First-principles data

Sc6Se5Si in C2/m; SevenNet-l3i5 (machine-learned potential); shear modulus (Hill average): 39.33 GPa; Young's modulus (Hill average): 102.6 GPa; Poisson's ratio (Hill average): 0.304; longitudinal speed of sound in a polycrystal: 5.462 km/s; transverse speed of sound in a polycrystal: 2.900 km/s; elastic Debye temperature: 352.6 K
As2GaIn3Sb2 in Amm2; GAM; shear modulus (Hill average): 22.78 GPa; Young's modulus (Hill average): 56.41 GPa; Poisson's ratio (Hill average): 0.238; Vickers hardness (empirical estimate): 3.439 GPa; longitudinal speed of sound in a polycrystal: 3.616 km/s; transverse speed of sound in a polycrystal: 2.119 km/s
Cd2ZnSeTe2 in Cm; Stillinger-Weber (force field); shear modulus (Hill average): 23.80 GPa; Young's modulus (Hill average): 61.80 GPa; Poisson's ratio (Hill average): 0.298; longitudinal speed of sound in a polycrystal: 3.783 km/s; transverse speed of sound in a polycrystal: 2.029 km/s; elastic Debye temperature: 217.4 K
AsBiCl2Te2 in Cm; PET-MAD-S 1.6+D3(BJ) (machine-learned potential); shear modulus (Hill average): 12.42 GPa; Young's modulus (Hill average): 31.12 GPa; highest zone-centre vibration of the computed cell: 239.6 cm⁻¹; energy of mixing from TeAsCl and TeBiCl in the P63mc structure: -7.406 meV/atom; Poisson's ratio (Hill average): 0.253